Fe-Al compound FeAl (space group No. 221), under uniaxial tension along [111], all other stress components relaxed | RPBE | true tensile stress (at 1% tensile strain) 3.19 GPa | true tensile stress (at 2.5% tensile strain) 7.44 GPa | true tensile stress (at 5% tensile strain) 13.3 GPa | true tensile stress (at 7.5% tensile strain) 17.8 GPa | true tensile stress (at 10% tensile strain) 21.2 GPa | true tensile stress (at 12.5% tensile strain) 23.5 GPa
SiO2 film on (1-100)-oriented 4H-SiC, O atom (bonded to 3 Si at 1.83 to 1.85 Å; 4.0 Å from the defect's centre; 1.3 Å into the 4H-SiC from the interface) at interstitial C (charge +2; 1.6 Å into the amorphous SiO2 from the interface) in a stack | HSE06 ΔSCF (remark: atoms' shifts narrowly missed their lab check; one small model of the interface; includes a wider rearrangement of the stack; atoms move off their sites; includes this model's interface dipole) | core-level O 1s binding-energy shift (relative to the mean line inside the amorphous SiO2 without the defect) 1.89 eV
gaseous MgCp(tBu), name: (tert-butyl)(cyclopentadienyl)magnesium | ωB97M-V//ωB97X-D3(BJ) (remark: not checked against measurements) | vertical ionization energy 7.76 eV | adiabatic ionization energy 6.99 eV
monoclinic Ga2O3, Sn–Li complex (SnGa–LiGa), lowest-energy structure taken separately for each charge | DFT-HSE06 (remark: not checked against measurements) | transition level above valence band (0/-1) 1.18 eV | pressure coefficient of the transition level's height above the valence band (0/-1) -1 meV/GPa | pressure coefficient of the transition level's depth below the conduction band (0/-1) 47 meV/GPa
two MoSSe layers sliding from AbA BcB to AbA CaC stacking, the top one Se-Mo-S and the bottom one S-Mo-Se from below, biaxially strained by -2%, stacking written from the bottom layer up, anion sites capitalized | HSE06-D3(BJ) on r²SCAN+rVV10 geometries (remark: not checked against measurements) | change in the electrostatic potential step (vacuum above minus below) 56.0 mV | switchable 2D polarization (half the magnitude of the change in the vertical dipole per area) 0.248 pC/m
reaction Ru(Me-amd)2(CO)2* → Ru(CH3NC(CH3)NCH2)(Me-amd)(CO)2* + H* on Ru(0001) precovered with 23.9 B per nm², 1.59 nm² cell, Me-amd: N,N'-dimethylacetamidinate | RPBE//rev-vdW-DF2 (remark: the saddle has no imaginary mode on a rigid slab; the surface itself rearranges; the search may have missed a lower arrangement of the layer; the clean surface was searched harder than the layer; it binds differently on the clean surface) | energy of the transition state less that on the clean surface, both relative to the gas 0.71 eV
reaction Al(CH3)2Cl* → Al(CH3)2* + Cl* on Al-terminated γ-TiAl(110) precovered with 7.3 Br per nm², periodic surface cell of 1.37 square nanometres | harmonic transition-state theory on rev-vdW-DF2 (remark: this method missed its lab check on clean surfaces' barriers; the layer has a lower arrangement that the search missed; the surface itself rearranges; may include a further rebuilding of the surface; any barrier to entering the layer is left out; may be too fast, as any rise to the separated fragments isn't counted) | log10 of the reaction probability per collision from the gas (300 °C, if the layer doesn't block it) -0.5
six-coordinate site of α-AlF3(01-12), reaction Al(C2H5)* + F* + C2H6(g) → Al(C2H5)2* + HF(g) at a top Al atom (originally bonded to 6 F), in-plane supercell area: 1.92 nm2 | r²SCAN+rVV10 (remark: not checked against measurements; a state may be metastable) | reaction energy of the ligand's uptake 3.48 eV